First-principles data

Q: What does r2SCAN meta-GGA give for CaSO$_{4}$ (space group Cmcm, #63)?
A: The theoretical density is 2.73 g/cm3, the energy relative to competing phases is 40 meV/atom and the atomisation energy per atom is 5.06 eV per atom.
Experimentally, CaSO4 (Cmcm) has a density of 2.96 g/cm³ (anhydrous) and a cohesive energy of 2887.8 kJ/mol (298.15 K, enthalpy of atomisation at 298 K).